Computed values

r2SCAN gives S4 Si1 Sr2 (space group P2_1/m) a shear modulus of 18 GPa and a Young's modulus of 48 GPa.
BEEF-vdW, on RPBE's structures predicts that B1 Co1 Mo1 (2 1 0) (space group Pnma) has an adsorption energy of CO by BEEF-vdW of -1.92 eV.
r2SCAN+rVV10 gives HfTaSe4 (space group C2/m) an exfoliation energy of 21.1 meV/Å² and an exfoliation energy without the dispersion term of 4.41 meV/Å².
r2SCAN+rVV10 gives Cd2 N1 Ti4 (space group Fd-3m) a shear modulus of 59 GPa and a Young's modulus of 157 GPa.
r2SCAN predicts that Ga4 Ti2 Zr1 (1 0 1) (space group I4/mmm) (slab: large) has an adsorption energy of O by r2SCAN of -1.70 eV.
r2SCAN predicts that Hf1 Nb2 Tc1 (space group Immm) has a bulk modulus of 183 GPa.
r2SCAN+U gives MnFeGaO4 (space group Imma) a calculated band gap of 0.30 eV.
r2SCAN gives Mg1 Ni6 Si4 (02-21) (space group R-3m) (ISPIN = 1) a surface energy of 1.52 J/m².